* Al2 O3 in R-3: RPBE (remark: doubtful: it includes the strain energy of another functional's geometry) energy relative to the Cmc21 phase 72.34 meV per atom